a mean-field microkinetic model on rev-vdW-DF2 (worse than guessing on published processes) gives thermal ALD of CoSi on Co/Si-terminated CoSi(100) from Co(acac)3, then SiH4 (doses: 10 Pa for 2 s then 100 Pa for 10 s, with 5 s purges, acac: acetylacetonate) (remark: this model missed its lab check; the model has no sink for the precursor's carbon, so any that stays limits growth; no growth of CoSi, with solid SiO2 favoured; that may be false, as this functional puts deposition too far uphill; not yet steady) a net Co deposition per ALD cycle at 100 °C of 0.00 atoms/nm² and a net Si deposition per ALD cycle at 100 °C of 0.0063 atoms/nm². a mean-field microkinetic model on RPBE//rev-vdW-DF2 (worse than guessing on published processes) gives thermal ALD of CoSi2 on Si-terminated CoSi2(111) from Co(acac)2, then Si3H8 (doses: 10 Pa for 2 s then 100 Pa for 10 s, with 5 s purges, acac: acetylacetonate) (remark: this model missed its lab check; growth from the precursor alone may be false; the model has no sink for the precursor's carbon, so any that stays limits growth; saturation is unsure, as dense layers rebuild the surface; no growth of CoSi2; that may be false, as this functional puts deposition too far uphill) a net Co deposition per ALD cycle at 100 °C of 0.00 atoms/nm², a net Si deposition per ALD cycle at 100 °C of 0.00 atoms/nm², a net Co deposition per ALD cycle at 200 °C of 0.00 atoms/nm², a net Si deposition per ALD cycle at 200 °C of 0.00 atoms/nm², a net Co deposition per ALD cycle at 300 °C of 0.00 atoms/nm² and a net Si deposition per ALD cycle at 300 °C of 0.00 atoms/nm².